r2SCAN+rVV10 predicts that the removal of one surface atom as Cu(g) on Cu(110) surface carrying 11.2 adsorbed hydrogen atoms per nm², with no termination before adsorption (simulation cell with a 0.72 nm² cross-section parallel to the surface) (remark: not checked against measurements; an upper bound) has a ΔE_removal at the most favorable site found, with any ligands drawn from the surface of 4.59 eV.

r2SCAN+rVV10 gives the removal of one surface atom as HfCl4(g) on initially bare m-HfO2(-111) at an oxygen replacement density of 1.5 nm⁻², with 2 Cl taking the place of each O (simulation cell with a 1.31 nm² cross-section parallel to the surface) (remark: not checked against measurements; an upper bound) a ΔE_removal at the most favorable site found, with any ligands drawn from the surface of 8.56 eV.

r2SCAN+rVV10 predicts that the removal of one surface atom as SiCl(g) on Si0.5Ge0.5(100)-(2×1), with one Cl on each dimer atom, after adsorbing 0.8 O per nm² (1.23 nm² cell) (remark: not checked against measurements; a rebuilt layer, which a real surface needn't reach; an upper bound; one random arrangement of the alloy) has a ΔE_removal at the most favorable site found, with any ligands drawn from the surface of 5.63 eV.

rev-vdW-DF2//r2SCAN+rVV10 predicts that the removal of one surface atom as GeCl(g) on Cl/Ge(100), coverage 4.7 Cl nm⁻², adsorbed on the clean p(2×2) buckled-dimer reconstruction (simulation cell with a 1.28 nm² cross-section parallel to the surface) (remark: not checked against measurements; an upper bound) has a ΔE_removal at the most favorable site found, with any ligands drawn from the surface of 3.92 eV.

RPBE//r2SCAN+rVV10 predicts that the removal of one surface atom as SiI4(g) on Si(111) with one H on every top Si atom after H→I exchange of 7.8 per nm² (simulation cell with a 1.15 nm² cross-section parallel to the surface) (remark: not checked against measurements; an upper bound) has a ΔE_removal at the most favorable site found, with any ligands drawn from the surface of 2.55 eV.

rev-vdW-DF2//r2SCAN+rVV10 predicts that the removal of one surface atom as Mo(g) on Mo(100) surface carrying 10.1 adsorbed sulfur atoms per nm², with no termination before adsorption (simulation cell with a 0.79 nm² cross-section parallel to the surface) (remark: not checked against measurements; an upper bound; r2SCAN+rVV10's magnetism here may be an artefact) has a ΔE_removal at the most favorable site found, with any ligands drawn from the surface of 7.54 eV.

r2SCAN+rVV10 predicts that the removal of one surface atom as SiF4(g) on (101) face of low cristobalite (SiO2), starting from 4.9 F nm⁻², following replacement of 1.8 O nm⁻² at a ratio of 2 F per O (simulation cell with a 1.63 nm² cross-section parallel to the surface) (remark: not checked against measurements; an upper bound) has a ΔE_removal at the most favorable site found, with any ligands drawn from the surface of 2.67 eV.

rev-vdW-DF2//r2SCAN+rVV10 predicts that the removal of one surface atom as AlCl3(g) on initially bare Al(100), after adsorbing 9.4 Cl per nm² (1.27 nm² cell) (remark: not checked against measurements; a rebuilt layer, which a real surface needn't reach; an upper bound) has a ΔE_removal at the most favorable site found, with any ligands drawn from the surface of 1.12 eV.